Calculated properties

C54 TiSi2 in Fddd
functional: BLYP
calculated band gap E$_g$: 0.00 eV
measured: band gap 0 eV (face-centred orthorhombic, a metal, no gap)

SrCuSb(11$\bar{2}$0) surface in P6$_3$/mmc, t$_{film}$ = 4.5 Å
functional: DFT (PBEsol)
mean nearest-neighbour distance: 2.668 Å
extent of the slab's atomic coordinates along the surface normal: 2.519 Å
minimum atomic pair distance r$_{min}$: 2.493 Å